At the r2SCAN ΔSCF on r2SCAN+rVV10 geometries level, a Cl atom (bonded to 3 W of the surface) of the adsorbed product of the step SiCl4 → SiCl3* + Cl* on bare W(110) surface (coverage 0.88 per nm²) (remark: not checked against measurements; the product may have lower forms) shows a BE(Cl 2p3/2) + Φ(adsorbate-free surface) − BE(Cl 2p3/2, Cl bonded to Si in SiCl4 gas) of -2.27 eV, a Cl 2p3/2 BE shift, initial-state part (adsorbate-free surface WF added, reference: Cl bonded to Si in gas-phase SiCl4) of 1.04 eV and an electronic relaxation part of the work-function-corrected chlorine 2p3/2 XPS shift vs. Cl attached to Si in SiCl4 vapour (Φ of the adsorbate-free surface added) of -3.31 eV. According to HSE06-D3(BJ)//r2SCAN+rVV10, the etch step (*O)3SiF + HF(g) + H2O(g) → (*O)2SiF2 + *OH + H2O(g) (HF breaking the Si-O back bond, with H2O as the proton's relay) on amorphous SiO2 with a surface concentration of 1.4 free –OH sites/nm² (at the Si that starts bonded to F at 1.58, O at 1.63, O at 1.63 and O at 1.65 Å, whose 1.65 Å bond breaks, 1.45 nm² cell) (remark: one patch of a glass that a learned potential made; one site of one small amorphous model; other bonds change too; the saddle covers only part of the step; the surface is metastable, as it has a lower form) has a computed band gap of the thin slab at the transition state, including surface states of 6.63 eV. At the ωB97M-V//ωB97X-D3(BJ) (ωB97X-V for some structures) level, the gas-phase ligand exchange Mo((CH3)3CN)2(N(CH3)2)2 + AlH3 → MoH((CH3)3CN)2(N(CH3)2) + AlH2(N(CH3)2) shows an Eckart tunnelling factor κ at 100 °C for the highest TS of 1, an Eckart tunnelling factor κ at 200 °C for the highest TS of 1, an Eckart tunnelling factor κ at 300 °C for the highest TS of 1 and an Eckart tunnelling factor κ at 400 °C for the highest TS of 1. According to DFT-HSE06, a regular Si-Si bond with added N near the interface of SiO2 on Si(001) (0.2 Å into the amorphous SiO2 from interface 2) (remark: one site in one model; this method missed its lab check) has an isotropic hyperfine coupling constant A_iso of the 29Si nucleus with the most spin density, charge state 0 of -295.2 MHz.